Q: What does PET-OMat-S (machine-learned potential) give for TaIrGe (F-43m)?
A: The shear modulus (Hill average) is 54.22 GPa, the Young's modulus (Hill average) is 149.4 GPa, the elastic constant C11 is 253.5 GPa, the elastic constant C12 is 178.0 GPa, the elastic constant C44 is 69.13 GPa and the Poisson's ratio (Hill average) is 0.378.

Q: What does PET-OMat-S (machine-learned potential) give for Lu3C (Immm)?
A: The shear modulus (Hill average) is 38.53 GPa, the Young's modulus (Hill average) is 95.48 GPa, the Poisson's ratio (Hill average) is 0.239, the longitudinal speed of sound in a polycrystal is 3.414 km/s, the transverse speed of sound in a polycrystal is 1.999 km/s and the elastic Debye temperature is 231.7 K.

Task: estimate the MACE-MPA-0 (machine-learned potential) result for Sr6InGa2Si3 (C2).
Answer: shear modulus (Hill average) 22.62 GPa, Young's modulus (Hill average) 55.85 GPa, highest zone-centre vibration of the computed cell 216.3 cm⁻¹, energy of mixing from Sr2InSi and Sr2GaSi in the Amm2 structure 3.009 meV/atom, Poisson's ratio (Hill average) 0.235 and longitudinal speed of sound in a polycrystal 4.068 km/s

Q: What does MACE-MPA-0 (machine-learned potential) give for Ag4CuAu3Bi4 (I-42m)?
A: The shear modulus (Hill average) is 10.66 GPa, the Young's modulus (Hill average) is 30.16 GPa, the elastic constant C11 is 72.03 GPa, the elastic constant C12 is 41.14 GPa, the elastic constant C13 is 58.23 GPa and the elastic constant C33 is 96.06 GPa.

Task: estimate the PET-MAD-S 1.6 (machine-learned potential) result for Ta2MoAlN2 (P4/nmm).
Answer: shear modulus (Hill average) 115.4 GPa, Young's modulus (Hill average) 296.3 GPa, elastic constant C11 409.5 GPa, elastic constant C12 217.1 GPa, elastic constant C13 174.1 GPa and elastic constant C33 233.2 GPa

Q: What does PET-OMat-S (machine-learned potential) give for AgCuCdSnSeS3 (P1)?
A: The shear modulus (Hill average) is 18.54 GPa, the Young's modulus (Hill average) is 49.91 GPa, the highest zone-centre vibration of the computed cell is 293.9 cm⁻¹, the energy of mixing from AgCuCdSnSe4 and AgCuCdSnS4 in the I-4 structure is 1.826 meV/atom, the Poisson's ratio (Hill average) is 0.346 and the longitudinal speed of sound in a polycrystal is 3.987 km/s.

Task: estimate the PET-OMAD-S (machine-learned potential) result for B2 LiTl.
Answer: shear modulus (Hill average) 16.32 GPa, Young's modulus (Hill average) 41.80 GPa, elastic constant C11 44.15 GPa, elastic constant C12 25.54 GPa, elastic constant C44 23.77 GPa and Poisson's ratio (Hill average) 0.281

Task: estimate the PET-OMat-S (machine-learned potential) result for ordered YTiSn0.75Ge0.25 (I4mm).
Answer: shear modulus (Hill average) 37.05 GPa, Young's modulus (Hill average) 95.34 GPa, elastic constant C11 152.3 GPa, elastic constant C12 23.70 GPa, elastic constant C13 45.31 GPa and elastic constant C33 137.7 GPa

Task: estimate the MACE-MPA-0 (machine-learned potential) result for Eu2BiSb2 (Immm).
Answer: shear modulus (Hill average) 22.65 GPa, Young's modulus (Hill average) 57.98 GPa, Poisson's ratio (Hill average) 0.280, longitudinal speed of sound in a polycrystal 3.074 km/s, transverse speed of sound in a polycrystal 1.700 km/s and elastic Debye temperature 177.5 K

Task: estimate the DFT (r2SCAN) result for arsenopyrite FeAsS (external pressure of 1.5 GPa).
Answer: shear modulus (Hill average) 132.9 GPa, Young's modulus (Hill average) 312.6 GPa, Poisson's ratio (Hill average) 0.176, longitudinal speed of sound in a polycrystal 7.267 km/s and transverse speed of sound in a polycrystal 4.558 km/s

Task: estimate the MACE-MPA-0+D3(BJ) (machine-learned potential) result for HfSnPtSe6 (Cm).
Answer: shear modulus (Hill average) 18.93 GPa, Young's modulus (Hill average) 48.84 GPa and Poisson's ratio (Hill average) 0.290

Task: estimate the PET-OMat-S (machine-learned potential) result for Ca2PdPtGa4Sn2 (Amm2).
Answer: shear modulus (Hill average) 22.51 GPa, Young's modulus (Hill average) 60.46 GPa, highest zone-centre vibration of the computed cell 207.6 cm⁻¹, energy of mixing from CaPdGa2Sn and CaPtGa2Sn in the I4mm structure -0.088 meV/atom, Poisson's ratio (Hill average) 0.343 and longitudinal speed of sound in a polycrystal 3.722 km/s

Q: What does PET-OMat-S (machine-learned potential) give for LaHfC (Pmmn)?
A: The shear modulus (Hill average) is 36.66 GPa, the Young's modulus (Hill average) is 86.70 GPa, the Poisson's ratio (Hill average) is 0.183, the longitudinal speed of sound in a polycrystal is 3.338 km/s, the transverse speed of sound in a polycrystal is 2.080 km/s and the elastic Debye temperature is 245.3 K.

Task: estimate the PET-OMat-S (machine-learned potential) result for Ti3InB (Pm-3m).
Answer: shear modulus (Hill average) 90.21 GPa, Young's modulus (Hill average) 218.0 GPa, elastic constant C11 278.7 GPa, elastic constant C12 47.63 GPa, elastic constant C44 76.41 GPa and Poisson's ratio (Hill average) 0.208

Q: What does PET-OMAD-S (machine-learned potential) give for wurtzite GaSb?
A: The shear modulus (Hill average) is 26.40 GPa, the Young's modulus (Hill average) is 66.86 GPa, the energy relative to the zinc blende structure is 3.90 meV/atom, the Poisson's ratio (Hill average) is 0.266, the Vickers hardness (empirical estimate) is 3.986 GPa and the longitudinal speed of sound in a polycrystal is 3.854 km/s.
In the lab, GaSb (F-43m) shows a Young's modulus of 85 GPa (polycrystal, 298 K) and a longitudinal speed of sound of 4.3 km/s. In the lab, GaSb (sphalerite, F-43m) shows a Knoop hardness of 4.48 GPa (varies by 0.27 GPa with indenter orientation). In the lab, GaSb (zincblende, F-43m) shows a shear modulus of 35.4 GPa (isotropic polycrystal average) and a Poisson's ratio of 0.31.

Q: What does SevenNet-l3i5 (machine-learned potential) give for YScZr (P3m1)?
A: The shear modulus (Hill average) is 21.50 GPa, the Young's modulus (Hill average) is 57.99 GPa, the elastic constant C11 is 102.2 GPa, the elastic constant C12 is 50.19 GPa, the elastic constant C13 is 40.92 GPa and the elastic constant C33 is 106.7 GPa.